Task: estimate the r²SCAN result for FeO2 (P42/mnm).
Answer: maximum on-site magnetic moment 2.93 Bohr magnetons and magnetization 0.00 T

In the lab, CoO (Fm-3m) shows an ordered moment of 3.8 μB (for Co, bulk).
Q: What does r2SCAN+U give for zinc-blende cobalt(II) oxide?
A: The maximum on-site magnetic moment is 2.44 Bohr magnetons, the magnetization is 0.00 T and the magnetic energy difference ΔE = E_other − EFM (lowest-energy other order) is -90 meV per magnetic atom.

Q: What does r²SCAN give for scandium monoboride (R-3m)?
A: The maximum on-site magnetic moment is 0.32 Bohr magnetons, the magnetization is 0.00 T, the magnitude of the spin polarization at the Fermi level is 0.00 % and the magnetic energy difference ΔE = E_other − EFM (lowest-energy other order) is -12 meV per magnetic atom.

Task: estimate the r²SCAN result for the zinc titanium telluride ZnTi2Te4 (C2/m).
Answer: maximum on-site magnetic moment 0.89 Bohr magnetons, magnetization 0.13 T, magnitude of the spin polarization at the Fermi level 99 % and magnetic energy difference ΔE = E_other − EFM (lowest-energy other order) 6 meV per magnetic atom

Experimentally, FeF3 (R-3c) has a saturation magnetisation of 0.004 T (300 K). Experimentally, FeF3 (pyrochlore, Fd-3m) has an ordered moment of 3.32 μB (for Fe, neutron diffraction).
Q: What does r2SCAN+U give for FeF3 (Cmcm)?
A: The maximum on-site magnetic moment is 3.87 Bohr magnetons, the magnetization is 0.00 T and the magnetic energy difference ΔE = E_other − EFM (lowest-energy other order) is -88 meV per magnetic atom.

Task: estimate the r2SCAN+U result for Be4Al5V3O16 (Pm) (remark: the magnetic order is undecided).
Answer: maximum on-site magnetic moment 1.56 Bohr magnetons, magnetization 0.10 T and magnetic energy difference ΔE = E_other − EFM (lowest-energy other order) -1 meV per magnetic atom

Task: estimate the r²SCAN result for the Fe-Ru-Al compound Fe3RuAl8 (P42/mnm).
Answer: maximum on-site magnetic moment 0.85 Bohr magnetons, magnetization 0.00 T, magnitude of the spin polarization at the Fermi level 0.00 % and magnetic energy difference ΔE = E_other − EFM (lowest-energy other order) -13 meV per magnetic atom

Task: estimate the r2SCAN+rVV10 result for Au2CmBr5 (P-1) (remark: the magnetic order is undecided).
Answer: maximum on-site magnetic moment 6.77 Bohr magnetons and magnetization 0.35 T

Task: estimate the r²SCAN result for the scandium chromium molybdenum nitride Sc2CrMoN5 (P3m1).
Answer: maximum on-site magnetic moment 2.30 Bohr magnetons and magnetic energy difference ΔE = E_other − EFM (lowest-energy other order) -111 meV per magnetic atom

Task: estimate the r2SCAN+rVV10 result for K3Mn5Al2TiO16 (P1) (remark: the magnetic order is undecided).
Answer: maximum on-site magnetic moment 3.14 Bohr magnetons, magnetization 0.26 T and magnetic energy difference ΔE = E_other − EFM (lowest-energy other order) -16 meV per magnetic atom

Task: estimate the r2SCAN+U result for the magnesium titanium oxide MgTi3O4 (Cm) (remark: the magnetic order is undecided).
Answer: maximum on-site magnetic moment 0.86 Bohr magnetons, magnetization 0.05 T and magnitude of the spin polarization at the Fermi level 33 %

Q: What does r²SCAN give for the iron scandium oxide Fe3Sc5O12 (P-6m2)?
A: The maximum on-site magnetic moment is 3.67 Bohr magnetons, the magnetization is 0.00 T and the magnetic energy difference ΔE = E_other − EFM (lowest-energy other order) is -296 meV per magnetic atom.